Crystal; Space group; Theory; Formation energy per atom [eV atom⁻¹]; experimental value
TmMn6Sn6; P6/mmm, No. 191; r2SCAN; -0.18; -
ordered AgGaTe1.5Se0.5; C2, No. 5; HSEsol; -0.41; -
La2Bi2O7; Fd-3m, No. 227; r2SCAN; -2.29; -
CdMnGa4S8; P-4, No. 81; r2SCAN+rVV10; -0.88; -
SrGe4O9; C2, No. 5; r2SCAN; -2.08; -
Na2ZnSiO4; Pc, No. 7; r2SCAN; -2.35; -
V3Cr2B6; Cmmm, No. 65; r2SCAN; -0.70; -
Na2WO4; Fd-3m; r2SCAN; -2.34; formation enthalpy -2.2872 eV/atom (single crystal, 298.15 K, solution calorimetry)